Calculated properties

- rock-salt scandium nitride [Fm-3m, #225], (110)-plane biaxial strain: -3%: AM05 D(E) averaged from about 0.2 eV below to about 0.2 eV above EF 0.034 states/eV per atom
- D1a WNi4: r2SCAN+SOC D(E) averaged from about 0.2 eV below to about 0.2 eV above EF 0.865 states/eV per atom
- Y6In2O [Fm-3m, #225]: DFT-HSE06 D(E) averaged from about 0.2 eV below to about 0.2 eV above EF 0.721 states/eV per atom
- MnFe2ZnN [P4/mmm], +2% biaxial strain in the (110) plane: rMS-RPBEl D(E) averaged from about 0.2 eV below to about 0.2 eV above EF 0.502 states/eV per atom, spin polarization ratio near the Fermi energy -49.15 %, highest spin moment of any atom 3.393 Bohr magnetons